Simulation summary

zinc blende GaP, Ga-site Sb by DD-RSH-CAM => nearest-neighbor Sb-P distance (charge state +2) 2.47 Å, off-center displacement of Sb (charge state +2) 0.03 Å, nearest-neighbor Sb-P distance (charge state +1) 2.51 Å, off-center displacement of Sb (charge state +1) 0.13 Å, nearest-neighbor Sb-P distance (charge state 0) 2.54 Å, off-center displacement of Sb (charge state 0) 0.63 Å
zinc blende AlP (F-43m, No. 216), Al-site Sb by DD-RSH-CAM => nearest-neighbor Sb-P distance (charge state +2) 2.48 Å, off-center displacement of Sb (charge state +2) 0.04 Å, nearest-neighbor Sb-P distance (charge state +1) 2.54 Å, off-center displacement of Sb (charge state +1) 0.09 Å, nearest-neighbor Sb-P distance (charge state 0) 2.56 Å, off-center displacement of Sb (charge state 0) 0.50 Å